First-principles data

[LDA] AgCu5Sn2 (Pm), -0.5% biaxial strain in the (001) plane: near-Fermi-level density of states (DOS, window half-width ≈ 0.2 eV) = 0.258 states/eV per atom, strain energy = 0.371 meV/atom, ⟨σ∥⟩ (tension positive) = -0.701 GPa